According to HSEsol, Ba5Bi2O2 (space group Cc) has a heat of formation of -1.8 eV/atom.
According to r2SCAN+rVV10, HfGe (space group #62) has a heat of formation of -0.7 eV/atom.
According to DFT-r2SCAN, Sc2ZrN3 (space group C2/m) has a heat of formation of -2.1 eV/atom.
According to DFT-r2SCAN, La2Pd15Au2 (space group #166) has a heat of formation of -0.4 eV/atom.